Calculated properties

a stack of pseudomorphic In0.5Ga0.5As on InP(001), interface 2 by r2SCAN (remark: the alloy is an ordered stand-in; not checked against measurements) -> conduction band offset (CBM of InP less that of In0.5Ga0.5As) 0.39 eV
a stack of pseudomorphic Si0.5Ge0.5 on Si(001), interface 1 by TASK (remark: not checked against measurements) -> conduction band offset (CBM of Si less that of Si0.5Ge0.5) -0.20 eV
a stack of pseudomorphic Al0.5Ga0.5N on GaN(0001), interface 2, the N face, (000-1), of GaN against Al0.5Ga0.5N by HSE06 (remark: the alloy is an ordered stand-in; not checked against measurements) -> conduction band offset (CBM of Al0.5Ga0.5N less that of GaN) 0.59 eV